Mo2Ga5 in P4/mbm
functional: r2SCAN meta-GGA
formation energy: -0.12 eV per atom